First-principles data

GGA-PBE gives Ge1 O3 S1 Si1 (P1) a ΔE_mix vs. I-4 GeSiO4 and I-4 GeSiS4 of 37.77 meV/atom.